DFT results

1. LaY2Pd9 (R-3m): DFT-r2SCAN small-sphere absorption in water over the 400–700 nm range 15 μm²/μm³, small-sphere absorption in water over the 700–1350 nm range 4.2 μm²/μm³
2. CoAl3O6 (R3): r²SCAN+U electric field gradient Vzz at Co -0.21 ×10²¹ V/m², EFG asymmetry parameter η at the Co site 0.00, magnitude of CQ(Co) 2.08 MHz, highest Co NQR frequency 0.446 MHz
3. LiReO2F4 (No. 113): r²SCAN+rVV10 shifted to the HSE06 gap RI (long-wavelength limit) 1.81, electronic contribution to the dielectric constant 3.26, real refractive index (589 nm) 1.84, birefringence in the long-wavelength limit 0.021, birefringence at a wavelength of 589 nm 0.025, V-number 30
4. Mn2ScInO6 (manganese scandium indium oxide) (No. 146): r²SCAN+U energy above hull (E_hull) 59 meV per atom, volumetric mass density 5.43 g/cc
5. Sc-Hf-Ru compound Sc2HfRu3 (No. 123): DFT-r2SCAN plasma frequency ωp 6.32 eV, rms Fermi velocity ⟨v_F²⟩^(1/2) 6.91 ×10⁵ m/s, bulk resistivity × electron mean free path 9.04 ×10⁻¹⁶ Ω m², ħω_p,min 6.24 eV, max. plasma freq. 6.37 eV, product of bulk resistivity and mean free path (ρ0λ) along the optimal axis 8.91 ×10⁻¹⁶ Ω m²
6. La-Au-Ga compound La2Au6Ga (No. 164): DFT-r2SCAN plasma frequency ωp 4.42 eV, rms Fermi velocity ⟨v_F²⟩^(1/2) 6.57 ×10⁵ m/s, bulk resistivity × electron mean free path 17.6 ×10⁻¹⁶ Ω m², ħω_p,min 4.32 eV, max. plasma freq. 4.46 eV, product of bulk resistivity and mean free path (ρ0λ) along the optimal axis 17.6 ×10⁻¹⁶ Ω m²
7. Mg2ZrTaN4 (magnesium zirconium tantalum nitride) (No. 10): DFT-r2SCAN bandgap calculated with spin–orbit coupling (SOC) 0.00 eV
8. Sr2N2F (No. 15): DFT-r2SCAN net spin moment 0.00 μB/atom
9. TaV5S2 (Immm): DFT-r2SCAN mean Bader atomic volume of tantalum 19.2 Å3, mean Bader atomic volume of vanadium 11.5 Å3, mean Bader atomic volume of sulfur 16.8 Å3
10. HoNi4B (holmium nickel boride) (No. 191): DFT-r2SCAN Ho 5d orbital occupancy per atom 2.3, holmium 5d band centre (filled states only, Fermi level at zero) -3.07 eV, Ni 3d orbital occupancy per atom 8.8, nickel 3d band centre (filled states only, Fermi level at zero) -2.18 eV, B 2p orbital occupancy per atom 2.7, boron 2p band centre (filled states only, Fermi level at zero) -4.57 eV
11. Na2CoGa2O6 (sodium cobalt gallium oxide) (No. 12): r²SCAN+U paramagnetic Curie–Weiss temperature -12 K
12. Ca2CuAu7 (P-4m2): DFT-r2SCAN avg. Bader charge (Ca) 1.48 e, avg. Bader charge (Cu) 0.31 e, avg. Bader charge (Au) -0.47 e
13. NaGdP4O12 (No. 14): DFT-r2SCAN mean Bader atomic volume of sodium 9.0 Å3, mean Bader atomic volume of gadolinium 14.2 Å3, mean Bader atomic volume of phosphorus 2.8 Å3, mean Bader atomic volume of oxygen 15.9 Å3
14. Pb2U3Se8 (C2/m): r²SCAN+rVV10 magnetization 0.17 T, spin polarization of the density of states at the Fermi level 100 %
15. Yb-Pd-Al compound YbPd5Al2 (No. 139): DFT-r2SCAN density of states at the Fermi level 0.85 per eV per atom
16. C13H17NO3S3 (No. 2): r²SCAN+rVV10 shifted to the HSE06 gap refractive index at 32° from [001] at a wavelength of 589 nm 1.70, refractive index n at 22° from [010] (λ = 589 nm) 1.81, refractive index n for 589 nm light polarised nearly normal to the b–c plane 1.84